First-principles data

alpha-Al2O3, Sb_Al defect, charge +1, spin 1/2, about C3 symmetry, nucleus: Al with 6 O at 1.83 to 2.00 Å, 3.47 Å from the atom with the most spin, mean of 3 alike
functional: hybrid DFT (HSE06)
remark: this charge is never the stable one; the isotropic part lacks core polarization
²⁷Al principal hyperfine constant Aii (smallest in magnitude): -1.03 MHz
intermediate-magnitude principal value of the ²⁷Al hyperfine tensor: -2.32 MHz
largest-magnitude principal component of A(²⁷Al): -2.74 MHz